Compound & Space group & Method & Remark & Result \\
\hline
As₂TeSe₂ & C2/m, No. 12 & r²SCAN + SOC & The undoped crystal's own electrons and holes change the coefficient by 10 μV/K or more up to 10¹⁸ per cm³ at 600 K and up to 10¹⁹ at 900 K, and the second set's often at heavier doping and lower temperature too. Those values, of which some even have their sign reversed, hang on the gap, and on giving electrons and holes the same relaxation time. r2SCAN usually makes a gap too narrow. HSE06 gives these bands a gap of 0.91 eV & Seebeck coeff. (intrinsic, 3rd most conductive direction, 900 K) 85 μV/K \\
Bi2Te2Se & P21/m & HSE06 + SOC & - & intrinsic thermopower along the second most conductive direction at 600 K -28 μV/K \\